Relaxed structures from a DFT study of an Al vacancy near the interface of Al2O3 on Al0.25Ga0.75N(0001)

They can include metastable forms and reference structures, such as a clean host or a free molecule. Learned potentials proposed many of the starting structures, and made any amorphous part.

A periodic cell (Al70Ga56H4N75O79, charge -3), relaxed in HSE06:
284
Lattice="11.4785 0 0 -0.4415 11.47 0 -0.3357 -0.4538 23.5157" pbc="T T T"
N 5.57 3.189 0.012
N 0.796 10.096 0.044
N 2.525 4.007 0.106
N 10.949 4.798 0.125
N 7.84 5.5 0.062
N 0.343 1.689 0.174
N 8.718 2.401 0.151
N 4.709 6.291 0.197
N 6.919 8.594 0.173
N 3.946 9.331 0.239
N 6.537 0.168 0.286
N 1.731 7.083 0.259
N 10.037 7.849 0.315
N 9.108 10.922 0.317
Al 5.174 1.458 0.722
Ga 2.169 2.182 0.722
Ga 7.342 3.723 0.707
Ga 10.473 3.005 0.772
Ga 4.312 4.466 0.786
Ga 1.225 5.263 0.827
Ga 9.568 6.01 0.829
Ga 6.531 6.772 0.8
Ga 2.563 10.627 0.782
Ga 10.954 11.346 0.817
Al 8.277 0.717 0.892
Al 3.479 7.577 0.855
Ga 0.357 8.358 0.864
Ga 8.664 9.097 0.917
Al 5.662 9.843 0.864
N 5.184 1.4 2.628
N 2.128 2.182 2.657
N 10.503 2.979 2.709
N 7.386 3.734 2.685
N 4.309 4.487 2.727
N 6.512 6.808 2.74
N 3.384 7.547 2.711
N 5.675 9.905 2.719
N 2.551 10.678 2.704
N 10.94 11.386 2.729
N 8.239 0.69 2.757
N 1.232 5.303 2.761
N 9.602 6.022 2.767
N 0.394 8.303 2.774
N 8.724 9.095 2.819
Al 6.491 0.185 3.343
Ga 5.621 3.179 3.349
Al 3.437 0.948 3.357
Ga 0.364 1.695 3.364
Ga 8.724 2.478 3.366
Ga 2.542 3.961 3.373
Ga 10.944 4.754 3.395
Ga 7.819 5.512 3.374
Ga 4.732 6.294 3.383
Al 1.679 7.056 3.387
Ga 10.082 7.824 3.413
Ga 6.939 8.599 3.437
Ga 3.86 9.379 3.401
Ga 9.174 10.896 3.42
Ga 0.826 10.132 3.466
N 3.454 1.171 5.139
N 6.511 0.185 5.237
N 4.009 9.225 5.227
N 0.297 1.736 5.311
N 8.778 2.485 5.32
N 5.677 3.223 5.292
N 2.513 4.02 5.312
N 10.915 4.71 5.35
N 7.808 5.545 5.319
N 4.798 6.266 5.325
N 1.655 7.044 5.279
N 10.021 7.809 5.349
N 0.613 10.082 5.292
N 7.029 8.553 5.372
N 9.126 10.862 5.359
Ga 8.254 0.682 5.923
Ga 5.122 1.406 5.884
Ga 2.113 2.169 5.925
Al 10.504 2.956 5.944
Ga 7.411 3.74 5.92
Ga 4.312 4.479 5.883
Ga 9.594 6.03 5.924
Al 6.517 6.813 5.904
Ga 3.431 7.616 5.908
Ga 0.362 8.373 5.933
Al 8.751 9.091 5.929
Ga 5.597 9.863 5.906
Ga -0.072 -0.092 5.954
Ga 1.216 5.283 5.95
N 4.266 4.488 7.842
N 6.529 6.806 7.805
N 8.755 9.102 7.84
N -0.081 -0.038 7.932
N 8.27 0.714 7.896
N 5.16 1.45 7.859
N 2.045 2.242 7.929
N 10.491 2.911 7.865
N 7.436 3.706 7.883
N 1.243 5.235 7.943
N 9.61 6.011 7.875
N 3.431 7.612 7.884
N 0.339 8.31 7.902
N 5.592 9.874 7.876
N 2.559 10.604 8.121
Ga 5.619 3.224 8.426
Ga 4.746 6.297 8.399
Ga 6.957 8.625 8.421
Ga 6.48 0.189 8.489
Ga 3.379 0.896 8.466
Al 0.334 1.688 8.525
Al 8.743 2.451 8.452
Al 2.564 3.967 8.465
Ga 10.906 4.721 8.493
Ga 7.834 5.526 8.459
Ga 1.679 7.07 8.499
Ga 10.063 7.798 8.493
Al 3.836 9.394 8.459
Ga 0.826 10.111 8.498
Ga 9.191 10.897 8.485
N 8.774 2.477 10.345
N 4.772 6.27 10.337
N 5.607 3.272 10.383
N 2.646 3.991 10.396
N 7.809 5.537 10.42
N 6.949 8.691 10.376
N 3.888 9.379 10.406
N 6.461 0.203 10.476
N 3.374 0.928 10.512
N 0.3 1.688 10.501
N 10.87 4.699 10.481
N 1.69 7.028 10.501
N 10.057 7.754 10.459
N 0.814 10.034 10.537
N 9.203 10.89 10.454
Ga 7.402 3.719 10.904
Ga 1.229 5.204 10.879
Ga 6.501 6.869 10.941
Ga 8.274 0.692 11.041
Ga 5.119 1.512 11.013
Ga 2.09 2.231 11.041
Al 10.458 2.932 11.027
Al 4.381 4.559 10.971
Ga 3.499 7.591 10.967
Ga 8.751 9.108 10.979
Al 5.6 9.897 10.983
Al 2.554 10.604 11.019
Ga 0.338 8.263 11.132
Ga -0.062 -0.185 11.166
Ga 9.535 6.01 11.152
H 8.322 0.773 12.586
O 1.13 4.981 12.726
O 6.597 7.329 12.725
O 5.364 9.891 12.74
O 7.343 3.387 12.756
O 4.726 4.751 12.755
O 3.874 7.46 12.786
O 9.063 8.966 12.822
O 4.767 2.019 12.866
O 10.411 2.969 12.87
O 2.594 10.796 12.89
O 1.889 2.426 12.996
O 9.002 6.115 13.009
O -0.266 10.748 13.011
O 0.221 7.88 13.067
Al 8.155 7.648 13.539
Al 5.699 3.388 13.616
Al 0.532 3.526 13.643
Al 8.765 2.844 13.733
Al 5.318 8.275 13.679
Al 3.984 6.023 13.799
Al 0.82 6.369 13.775
Al 4.168 10.713 13.801
Al 10.575 9.21 13.916
Al 3.346 2.155 13.97
Al 1.151 11.157 14.163
O 8.693 1.28 14.629
O -0.381 5.401 14.627
O 2.394 6.159 14.652
O 5.54 0.374 14.813
Al 9.317 5.71 14.787
O 6.961 8.547 14.753
O 4.149 3.528 14.855
O 5.097 6.76 14.921
O 4.235 9.291 14.857
O 3.098 0.704 15.005
O 9.022 3.953 15.044
O 9.558 7.603 15.001
O 0.449 0.807 15.056
O 6.685 2.901 15.088
O 0.764 9.668 15.129
O 9.484 10.19 15.117
Al 10.18 0.442 15.239
Al 7.039 1.072 15.42
O 0.819 3.359 15.389
O 7.511 5.837 15.547
Al 8.014 9.524 15.825
Al 6.503 7.23 16
Al 7.5 4.124 16.182
Al 4.505 0.743 16.343
Al -0.134 4.737 16.322
Al 2.345 6.331 16.421
O 7.27 10.991 16.39
Al 0.549 1.925 16.544
Al 4.019 9.016 16.543
Al 4.359 3.848 16.593
O 2.501 8.087 16.726
O 10.312 1.27 16.768
O 9.734 5.691 16.83
Al 0.986 9.116 16.768
O 0.746 6.103 16.914
Al 9.63 7.471 16.908
O 6.152 1.314 17.025
O 7.973 8.172 16.986
O 3.825 2.257 17.151
O 5.935 4.397 17.245
O 5.302 7.94 17.215
O 3.276 5.107 17.284
O 10.806 8.767 17.297
O 3.947 10.647 17.287
O -0.215 3.397 17.542
O 8.494 3.688 17.661
Al 7.169 0.265 17.911
Al 9.617 2.373 17.939
O 1.491 1.313 17.983
O 1.561 9.803 18.355
O 8.489 1.092 18.628
Al 9.077 5.236 18.554
Al 3.291 2.241 18.84
O 9.719 7.129 18.863
Al 5.059 7.582 18.939
Al 10.271 9.192 18.98
Al 1.515 -0.086 19.093
Al 5.891 4.546 19.071
O 5.899 10.695 19.073
O 2.101 3.588 19.197
Al 2.927 5.215 19.241
O 3.733 8.727 19.24
O 8.673 10.014 19.19
Al 4.075 10.564 19.205
O -0.641 10.912 19.181
Al 0.27 3.367 19.327
O 4.647 5.918 19.285
O 3.395 0.521 19.448
O 1.69 6.56 19.363
O 10.551 2.057 19.474
O 4.787 3.196 19.537
O 10.646 4.849 19.46
Al 1.939 8.365 19.522
Al 9.838 0.383 19.558
O 7.535 5.115 19.57
Al -0.187 6.568 19.682
Al 7.105 9.594 19.715
O 6.487 8.008 19.795
O 0.12 8.417 19.944
O 1.58 -0.346 21
O 6.716 2.02 21.204
O 0.54 3.544 21.203
O 3.051 5.03 21.159
O 3.972 10.524 21.166
O 9.27 0.521 21.276
O 2.046 8.595 21.33
O 3.387 2.2 21.396
O 5.791 4.691 21.4
O 10.796 6.277 21.44
Al 5.224 2.859 21.453
O 8.938 3.767 21.472
Al 7.589 5.046 21.536
O 7.229 9.669 21.478
Al 3.172 0.37 21.558
O 8.01 6.844 21.59
O 4.811 7.557 21.576
O 10.008 9.194 21.591
Al 0.473 9.522 21.637
Al 10.59 4.463 21.749
Al 8.324 2.04 21.785
Al 2.233 3.558 21.756
Al 6.616 7.989 21.764
Al 4.462 5.812 21.862
Al 3.662 8.924 21.909
Al 9.619 7.458 22.015
Al 8.736 10.39 22.027
H -0.012 1.215 22.673
H 6.241 -0.308 22.78
H 1.36 6.644 22.758
N 3.151 0.435 23.508

A periodic cell (Al141Ga112H8N150O158, charge +4, net moment 1 μB), relaxed in HSE06:
569
Lattice="11.037 11.47 0 -11.92 11.47 0 -0.3357 -0.4538 23.5157" pbc="T T T"
N -8.426 12.354 0.015
N 3.051 12.377 0.014
N 5.141 14.664 0.041
N 2.53 3.996 0.116
N -0.534 4.796 0.107
N -3.635 5.504 0.073
N 0.793 10.093 0.084
N 8.285 13.877 0.147
N -6.337 14.639 0.053
N 2.09 15.483 0.105
N -0.969 16.26 0.111
N -4.075 16.959 0.073
N 0.365 21.562 0.061
N 0.359 1.683 0.194
N 4.718 6.272 0.194
N -4.553 8.597 0.195
N 6.943 8.584 0.184
N -7.529 9.331 0.25
N -0.09 13.141 0.22
N -3.193 13.865 0.161
N 4.273 17.766 0.201
N 1.713 7.077 0.29
N 3.948 9.33 0.338
N 9.121 10.922 0.323
N -5.376 11.631 0.327
N 6.11 11.648 0.293
N 1.298 18.555 0.274
N -1.871 19.308 0.323
N -1.433 7.85 0.35
N -2.352 10.924 0.354
Ga -0.998 3.006 0.729
Ga -8.909 10.622 0.748
Ga 2.523 10.674 0.693
Al -6.744 12.919 0.72
Al 4.749 12.951 0.688
Ga -9.733 13.641 0.708
Ga 1.728 13.681 0.691
Ga -1.447 14.479 0.747
Ga -4.57 15.181 0.677
Ga 6.911 15.199 0.667
Ga -7.598 15.911 0.747
Ga 3.879 15.946 0.749
Ga 1.21 5.233 0.787
Ga -1.909 5.999 0.798
Ga -4.942 6.77 0.773
Al 3.472 7.509 0.788
Al 5.736 9.857 0.795
Ga -0.525 11.337 0.841
Ga 0.778 16.734 0.785
Ga -2.344 17.465 0.794
Ga -5.372 18.221 0.757
Al 3.048 19.049 0.836
Ga -0.077 19.824 0.838
Ga -0.953 22.81 0.792
Ga 0.347 8.36 0.869
Ga -2.819 9.097 0.905
Ga 8.696 9.092 0.88
Al -5.815 9.836 0.857
Al -3.635 12.189 0.888
Al 7.863 12.201 0.861
N 4.751 12.876 2.639
N -0.961 2.97 2.694
N 4.311 4.484 2.723
N -4.958 6.804 2.736
N 6.519 6.795 2.73
N 3.392 7.545 2.727
N -5.82 9.889 2.748
N 5.691 9.902 2.729
N -8.929 10.667 2.716
N 2.563 10.697 2.74
N 10.949 11.372 2.743
N 7.806 12.156 2.749
N -6.747 12.856 2.673
N -9.768 13.635 2.694
N 1.699 13.659 2.674
N -1.403 14.432 2.712
N -4.521 15.191 2.689
N 6.962 15.205 2.681
N 3.87 15.966 2.722
N 0.791 16.78 2.748
N 2.955 19.033 2.728
N 1.237 5.299 2.754
N -1.862 6.02 2.765
N 0.409 8.331 2.843
N -2.752 9.095 2.829
N 8.732 9.09 2.808
Ga 3.887 9.369 2.813
N -0.488 11.346 2.821
N -3.666 12.146 2.774
N -2.311 17.48 2.758
N -0.049 19.78 2.784
Al 3.019 12.458 3.24
Ga 0.366 1.695 3.339
Ga 2.545 3.96 3.324
Ga -3.651 5.513 3.341
Ga 4.767 6.256 3.313
Ga -7.614 9.367 3.337
Al -5.416 11.646 3.333
Al 6.072 11.683 3.293
Al -8.477 12.394 3.325
Ga 8.298 13.958 3.324
Ga -6.278 14.647 3.299
Ga 5.204 14.69 3.292
Ga 2.102 15.468 3.321
Ga -4.081 16.959 3.342
Ga 4.307 17.764 3.339
Ga -0.539 4.74 3.359
Al 1.664 7.026 3.353
Ga -1.424 7.808 3.37
Ga -4.534 8.581 3.402
Ga 6.979 8.558 3.358
Ga 0.869 10.114 3.441
Ga -2.31 10.885 3.405
Ga 9.174 10.891 3.368
Ga -0.074 13.176 3.351
Ga -3.185 13.942 3.35
Ga -0.971 16.217 3.367
Al 1.24 18.521 3.359
Ga -1.838 19.268 3.36
Ga 0.37 21.586 3.383
N 3.022 12.674 5.139
N -5.39 11.639 5.238
N 6.076 11.671 5.212
N -8.515 12.362 5.248
N 0.306 1.72 5.304
N -2.699 2.489 5.296
N 2.54 3.964 5.289
N -0.576 4.697 5.33
N -3.675 5.552 5.303
N -6.688 6.32 5.304
N 4.795 6.303 5.285
N 1.629 7.001 5.266
N -1.455 7.837 5.333
N 7 8.549 5.327
N -7.642 9.387 5.293
N -10.658 10.128 5.334
N 9.164 10.837 5.335
N -0.131 13.184 5.328
N -3.138 13.94 5.316
N -6.266 14.665 5.266
N 5.212 14.705 5.267
N 2.092 15.474 5.287
N -0.998 16.173 5.335
N -4.118 17.013 5.303
N 1.221 18.513 5.263
N -1.875 19.295 5.318
N -4.49 8.564 5.358
N -2.272 10.83 5.366
N 0.971 10.124 5.543
Ga 2.093 2.165 5.941
Al -0.979 2.947 5.941
Ga -4.058 3.751 5.905
Ga -1.901 6.007 5.922
Al -4.958 6.812 5.905
Al 6.536 6.788 5.91
Ga -8.054 7.588 5.907
Al -2.761 9.086 5.944
Ga -5.855 9.864 5.912
Al -8.93 10.627 5.918
Ga -3.642 12.149 5.928
Ga 7.902 12.192 5.914
Ga -6.744 12.876 5.895
Ga 4.77 12.942 5.895
Ga 1.605 13.73 5.949
Ga -4.505 15.196 5.913
Ga -7.595 15.893 5.884
Ga 3.872 15.997 5.876
Ga 0.763 16.752 5.94
Ga -2.318 17.49 5.913
Ga -0.086 19.801 5.928
Al -3.126 20.544 5.918
Ga -0.08 -0.083 5.956
Ga 1.177 5.161 5.955
Ga 3.326 7.196 6.015
Ga 0.283 8.196 5.998
Ga 5.993 9.979 5.99
Ga -0.568 11.443 6.041
Al -1.433 14.439 5.951
N 2.197 10.075 6.159
N 2.305 10.223 7.416
N 4.259 4.483 7.819
N -4.957 6.801 7.795
N 6.518 6.804 7.787
N 3.414 7.563 7.848
N -2.741 9.095 7.838
N 8.729 9.099 7.809
N 5.547 9.878 7.803
N -8.925 10.606 7.819
N -6.774 12.911 7.845
N 4.701 12.907 7.835
N 3.812 15.963 7.824
N -0.075 -0.053 7.912
N 2.045 2.221 7.916
N -0.996 2.895 7.852
N -4.048 3.692 7.86
N 1.235 5.208 7.92
N -1.882 5.99 7.86
N -8.059 7.623 7.862
N 0.294 8.256 7.906
N -5.906 9.875 7.859
N -3.657 12.179 7.885
N 7.816 12.168 7.868
N 1.579 13.725 7.92
N -1.433 14.38 7.862
N -4.495 15.172 7.864
N 0.784 16.717 7.916
N -2.317 17.486 7.855
N -0.11 19.793 7.876
N -0.551 11.441 7.965
Ga 4.784 6.243 8.444
Ga -6.734 6.312 8.417
Ga -4.545 8.615 8.447
Al 3.859 9.303 8.381
Ga -6.297 14.685 8.445
Ga 5.196 14.755 8.444
Al 0.321 1.682 8.548
Al -2.738 2.444 8.467
Al 2.562 3.948 8.489
Ga -0.598 4.699 8.521
Ga -3.659 5.52 8.477
Ga -1.494 7.757 8.539
Ga 6.973 8.582 8.457
Al -7.635 9.38 8.469
Ga -10.678 10.097 8.538
Ga -2.354 10.886 8.534
Ga 9.191 10.882 8.504
Ga -5.443 11.658 8.508
Ga 6.053 11.682 8.526
Ga -8.536 12.384 8.513
Al -3.189 13.921 8.467
Al 2.103 15.51 8.485
Ga -1.031 16.199 8.512
Ga -4.078 16.982 8.473
Ga 1.225 18.544 8.509
Ga -1.865 19.26 8.508
Ga 1.627 7.009 8.555
Ga 0.618 10.046 8.564
Ga 3.001 12.725 8.618
Al -0.155 13.178 8.591
N -2.717 2.458 10.345
N -6.723 6.274 10.332
N 4.754 6.28 10.338
N 3.809 9.431 10.256
N -3.158 13.943 10.344
N 2.641 3.978 10.39
N -3.683 5.53 10.42
N -4.558 8.696 10.376
N 6.907 8.708 10.361
N -7.637 9.414 10.362
N 9.2 10.882 10.441
N 5.996 11.674 10.449
N -6.33 14.743 10.372
N 5.146 14.733 10.369
N 2.195 15.45 10.386
N -4.126 17.013 10.414
N -1.877 19.235 10.447
N 0.291 1.679 10.493
N -0.617 4.694 10.48
N 1.676 7.024 10.489
N -1.44 7.753 10.467
N -10.641 10.044 10.497
N 0.824 10.041 10.474
N -2.288 10.88 10.466
N -5.474 11.678 10.465
N -8.565 12.361 10.478
N 2.907 12.374 10.466
N -0.156 13.157 10.517
N -1.06 16.175 10.476
N 1.24 18.505 10.474
Ga -4.081 3.713 10.93
Ga 1.22 5.181 10.912
Ga -4.531 15.188 10.925
Ga 0.773 16.687 10.899
Al 4.369 4.552 11.003
Ga -4.992 6.865 10.972
Ga 6.493 6.863 10.979
Ga -7.994 7.602 10.977
Ga 3.476 7.598 10.964
Ga -2.762 9.104 11.029
Ga 8.736 9.11 11.012
Al -5.903 9.909 10.996
Al 5.56 9.911 10.971
Ga -6.812 12.983 11.037
Al 3.93 16.036 10.998
Ga 2.073 2.221 11.081
Al -1.031 2.924 11.056
Al -8.936 10.599 11.114
Al 2.524 10.597 11.084
Ga 7.836 12.149 11.07
Ga -3.666 12.166 11.076
Ga 4.696 12.988 11.067
Ga 1.6 13.731 11.116
Al -1.489 14.416 11.064
Ga -1.959 6 11.198
Ga 0.31 8.24 11.172
Ga -11.985 11.284 11.192
Ga -0.536 11.291 11.211
Ga -2.396 17.489 11.183
Ga -0.114 19.731 11.153
H 7.807 12.135 12.605
H -3.618 12.191 12.612
O 1.154 4.99 12.729
O -4.88 7.349 12.728
O 6.6 7.388 12.718
O -6.158 9.911 12.732
O 5.264 9.931 12.693
O -4.598 14.84 12.748
O 6.879 14.817 12.747
O 0.718 16.468 12.717
O -7.598 7.479 12.77
O 3.874 7.503 12.751
O -2.412 8.944 12.834
O -7.197 13.506 12.84
O 4.276 13.482 12.843
O -7.184 16.247 12.753
O 4.29 16.222 12.756
O -2.851 20.433 12.821
O -1.087 2.978 12.872
O -8.896 10.783 12.904
O 2.562 10.782 12.858
O -1.534 14.458 12.876
O 1.867 2.431 12.991
O -2.483 6.102 13.017
O 0.235 7.862 13.046
O -0.248 10.705 12.982
O 1.421 13.909 13.003
O -2.93 17.586 13.004
O -0.211 19.339 13.042
O -0.688 22.199 12.988
Al -3.329 7.637 13.576
Al 5.242 14.846 13.646
Al -6.237 14.854 13.639
Al -3.759 19.125 13.571
Al 0.498 3.565 13.683
Al -6.156 8.302 13.705
Al 5.317 8.33 13.695
Al 0.033 15.073 13.692
Al -2.735 2.854 13.769
Al 3.999 6.064 13.79
Al 0.838 6.367 13.803
Al -7.326 10.742 13.846
Al 4.117 10.777 13.844
Al -3.188 14.32 13.767
Al 3.557 17.515 13.8
Al 0.4 17.847 13.794
Al -0.917 9.167 13.977
Al -8.603 13.631 13.992
Al 2.865 13.628 14
Al -1.339 20.663 13.958
Al -10.339 11.147 14.193
Al 1.122 11.13 14.187
O -0.364 5.339 14.597
O 2.422 6.179 14.644
O -3.222 12.744 14.626
O 8.26 12.742 14.61
O -0.804 16.799 14.579
O 1.975 17.635 14.648
Al -2.14 5.703 14.812
O -4.507 8.562 14.759
O 6.968 8.584 14.751
O -6.369 11.877 14.814
O 5.124 11.877 14.812
O -7.762 14.995 14.847
O 3.717 14.975 14.849
Al -2.589 17.175 14.798
O -6.368 6.78 14.914
O 5.106 6.815 14.898
O -7.233 9.308 14.872
O 4.233 9.332 14.854
O 2.693 12.098 14.944
O -1.862 7.601 14.988
O -8.808 12.142 14.984
O -2.32 19.069 14.981
O 0.452 0.795 15.075
O -2.449 3.956 15.064
O 0.741 9.624 15.117
O -2 10.193 15.123
O 9.484 10.196 15.116
O 0.011 12.254 15.075
O -5.21 14.381 15.077
O 6.271 14.38 15.08
O -2.894 15.428 15.056
O 0.299 21.105 15.115
Al -1.749 11.914 15.272
Al 9.737 11.918 15.265
O 0.853 3.35 15.409
Al -4.867 12.55 15.44
Al 6.625 12.55 15.439
O 0.409 14.814 15.407
O -3.946 5.858 15.53
O -4.402 17.328 15.52
Al -3.472 9.546 15.85
Al 8.017 9.549 15.845
Al -4.964 7.239 16.014
Al 6.517 7.25 16.002
Al -3.971 4.143 16.189
Al -4.415 15.613 16.185
Al -0.108 4.744 16.338
Al -0.558 16.209 16.334
Al 2.371 6.353 16.418
O -4.202 11.015 16.415
O 7.287 11.017 16.415
Al -7.393 12.222 16.357
Al 4.108 12.216 16.359
Al 1.922 17.818 16.42
Al 4.036 9.033 16.543
Al 0.555 1.932 16.565
Al -7.444 9.03 16.563
Al 0.111 13.399 16.568
Al -7.566 15.327 16.591
Al 3.913 15.321 16.593
O -8.958 8.099 16.731
O 2.528 8.103 16.729
O -1.165 1.299 16.779
O -1.722 5.696 16.825
O 0.75 6.156 16.849
Al 0.995 9.096 16.775
O -1.601 12.758 16.787
O -2.17 17.157 16.807
O 0.297 17.624 16.84
Al 0.548 20.569 16.768
Al -1.824 7.475 16.915
Al -2.272 18.938 16.913
O -3.481 8.172 16.981
O -5.761 12.811 17.036
O 5.727 12.808 17.037
O -3.932 19.641 16.973
O -8.103 13.732 17.129
O 3.376 13.716 17.121
O -6.161 7.948 17.226
O 5.31 7.951 17.22
O -5.988 15.892 17.227
O 5.491 15.886 17.224
O 3.276 5.118 17.297
O -0.664 8.779 17.308
O -7.518 10.663 17.303
O 3.964 10.657 17.301
O 2.824 16.572 17.289
O -1.116 20.246 17.299
O -0.199 3.423 17.565
O -0.638 14.884 17.561
O -2.984 3.712 17.676
O -3.425 15.175 17.67
Al -4.755 11.763 17.937
Al 6.733 11.759 17.938
Al -1.865 2.392 17.958
O -10.404 12.81 18.013
O 1.084 12.797 18.009
Al -2.309 13.854 17.961
O -9.917 9.803 18.356
O 1.573 9.798 18.367
Al -2.394 5.25 18.565
Al -2.836 16.713 18.559
O -3.428 12.573 18.658
O 8.052 12.579 18.657
Al -8.669 13.698 18.802
Al 2.81 13.695 18.798
O -1.74 7.119 18.872
Al -6.406 7.591 18.949
Al 5.063 7.585 18.937
O -2.195 18.566 18.856
Al -1.197 9.21 18.978
Al -6.031 16.014 19.044
Al 5.448 16.024 19.043
Al -1.63 20.693 18.969
O -5.573 10.712 19.096
O 5.906 10.705 19.093
Al -10.394 11.383 19.102
Al 1.08 11.377 19.102
O 2.107 3.595 19.23
Al 2.922 5.224 19.244
O -2.787 10.018 19.241
O 8.688 10.016 19.228
Al -7.39 10.571 19.215
Al 4.091 10.564 19.208
O -0.628 10.923 19.19
O 1.668 15.058 19.229
Al 2.486 16.692 19.239
O -1.072 22.402 19.181
Al 0.28 3.361 19.342
O 4.647 5.926 19.327
O -7.737 8.734 19.267
O 3.743 8.732 19.294
Al -0.164 14.829 19.341
O 4.209 17.395 19.301
O 1.238 18.031 19.344
O 1.679 6.57 19.362
O -0.926 2.069 19.488
O -0.839 4.844 19.527
Al 1.945 8.369 19.541
O -8.523 11.995 19.475
O 2.964 11.987 19.487
O -1.362 13.529 19.485
O -7.135 14.665 19.526
O 4.345 14.666 19.517
O -1.28 16.304 19.512
Al 1.502 19.835 19.518
O -3.953 5.132 19.574
Al -2.072 11.86 19.573
Al 9.409 11.868 19.568
O -4.395 16.587 19.575
Al -0.183 6.579 19.708
Al -4.369 9.617 19.741
Al 7.11 9.603 19.727
Al -0.625 18.042 19.69
O -4.986 8.026 19.821
O 6.479 8.015 19.819
O 0.122 8.441 19.977
O -0.328 19.898 19.953
O -10.336 11.121 21.02
O 1.146 11.115 21.029
O 0.542 3.52 21.226
O 3.033 5.045 21.179
O -7.494 10.53 21.193
O 3.987 10.528 21.225
O -5.209 13.463 21.232
O 6.26 13.459 21.23
O 0.102 14.987 21.223
O 2.603 16.517 21.169
O -9.433 8.581 21.341
O -2.622 11.998 21.306
O 8.845 11.998 21.294
O 2.045 8.58 21.384
O -8.51 13.671 21.434
O 2.97 13.675 21.431
Al -6.699 14.316 21.394
Al 4.78 14.333 21.386
O -6.127 16.139 21.428
O 5.349 16.148 21.421
O -2.558 3.769 21.476
Al -3.894 5.051 21.501
O -0.66 6.297 21.475
O -4.24 9.68 21.516
O 7.233 9.668 21.502
Al -8.736 11.842 21.537
Al 2.746 11.853 21.517
O -2.992 15.23 21.481
Al -4.331 16.504 21.497
O -1.102 17.754 21.458
O -3.46 6.846 21.619
O -6.654 7.56 21.605
O 4.818 7.565 21.644
Al 0.459 9.515 21.619
O -3.902 18.302 21.608
O -1.896 20.661 21.631
Al 0.035 20.984 21.62
Al 2.238 3.55 21.735
Al -0.896 4.466 21.686
Al 6.631 7.982 21.739
O -1.451 9.198 21.656
Al 1.799 15.032 21.726
Al -1.332 15.931 21.693
Al 4.472 5.803 21.823
Al -4.856 7.996 21.756
Al -3.591 13.503 21.772
Al 7.883 13.509 21.758
Al 4.027 17.286 21.842
Al -7.811 8.921 21.892
Al 3.669 8.923 21.913
Al -1.853 7.461 22.029
Al -2.729 10.398 22.038
Al 8.751 10.39 22.012
Al -2.289 18.923 22.006
H 0.02 1.206 22.69
H -0.454 12.642 22.717
H 1.317 6.65 22.787
H -5.679 11.158 22.818
H 5.813 11.189 22.784
H 0.933 18.128 22.77
